DFT results

compound, symmetry, functional, net magnetization [μB/atom]
InGaTe2I2, P3m1, r2SCAN+rVV10, 0.0
CaMgSiH, Pnma, r²SCAN, 0.0